ordered Li3As0.5Sb0.5 (space group P-6m2) was studied in WC, where its lowest zone-centre optic mode frequency (negative when imaginary) equals 68.23 1/cm.